crystal & symmetry & system & functional & remark & result \\
\hline
Hf4TiCN4 & Cm & C(i)⁰ defect, 30-atom cell, chemical potentials of the pure elements & MACE-MPA-0 (machine-learned potential) & - & formation energy 3.95 eV \\
(11-20) CuPt-ordered InGaAs2 surface & - & 8.4 Å slab & DFT-PBE & - & surface energy σ 0.45 J/m^2 \\
In2B2N2AsP & Pm & - & DFT-PBEsol & - & D_calc 5.615 g/cm^3; ⟨dNN⟩ 1.822 Å; average distance between P and its 3 nearest neighbours 2.047 Å; average distance between As and its 3 nearest neighbours 2.143 Å \\
NbCoSn & I-4m2 & Pt(Co) defect, biaxial ε∥ = -1.5% on (001), doping level 1/8 & WC & doubtful & net magnetic moment of the simulation cell (spin only) 0.472 Bohr magnetons; largest local magnetic moment (spin contribution) 0.066 Bohr magnetons \\
ZrSnSSe3 & P3m1 & Al(Sn) defect, 1 of 4 replaced & LAK & doubtful: it includes the strain energy of another functional's geometry & ΔE_sub -0.22 eV \\
breithauptite (nickel antimonide) & P6_3/mmc & (11-20)-oriented surface, 7.8 Å slab & revPBE & - & calculated bandgap energy 0.00 eV \\
(010) Bi3SbS2Te4 surface & Cm & 8.5 Å slab & DFT (LDA) & - & electron affinity χ 4.45 eV \\
(11-20) NiAl6 surface & R-3m & 4.2 Å slab & DFT (r2SCAN) & - & average DOS within approximately ±0.2 eV of the Fermi level 0.587 states/eV per atom \\
GaAlNP & Pmn2_1 & - & WC & - & volume 15.4 A^3/atom \\
In3GaSeS3 & - & atomically thin sheet & DFT (LDA) & - & mixing energy relative to isostructural In3GaSe4 and In3GaS4 sheets 0.581 meV/atom \\
Ta4NbMoC6 & Cm & - & DFT (LDA) & - & average DOS within approximately ±0.4 eV of the Fermi level 0.341 states/eV per atom \\
BeAlB & - & slab model of the (110) surface, ca. 9 Å thick & PBEsol+D3 & - & average DOS within approximately ±0.2 eV of the Fermi level 0.109 states/eV per atom \\
Zr2SnPtS8 & C2/m & - & PBE+D3(BJ) & - & harmonic average of the effective mass of holes over crystal directions 0.514 m0 \\
(001) lithium aluminate surface & P4_12_12 & 9.4 Å slab & HSE06@PBE & - & calculated bandgap energy 5.47 eV \\
iron tellurate & P4_2/mnm & - & DFT (r2SCAN) & not the ground state & calculated bandgap energy 0.00 eV \\
PtNiSe2 & R3m & atomically thin sheet, 4 ML & PBE+D3(BJ) & - & average DOS within approximately ±0.2 eV of the Fermi level 0.573 states/eV per atom \\